Relaxed structures from a DFT study of the gas-phase ligand exchange SnCl2 + SiH3N(CH3)2 → Sn(N(CH3)2)Cl + SiH3Cl

They can include metastable forms and fragments. Learned potentials proposed many of the starting structures.

The reactants' complex (2 C, 2 Cl, 9 H, 1 N, 1 Si and 1 Sn atoms, singlet), relaxed in ωB97X-D3(BJ):
16
pbc="F F F"
Sn 0.476 -1.045 -2.1
Cl 2.644 -1.357 -1.109
Cl -0.554 -3.011 -1.2
C -1.569 0.108 -0.055
H -2.012 0.38 -1.028
H -1.886 -0.914 0.192
H -1.944 0.806 0.711
N -0.094 0.16 -0.146
C 0.365 1.539 -0.414
H 0.112 2.216 0.421
H 1.454 1.542 -0.559
H -0.117 1.922 -1.328
Si 0.667 -0.494 1.348
H 0.624 -1.964 1.335
H -0.184 0.033 2.452
H 2.018 0.08 1.479
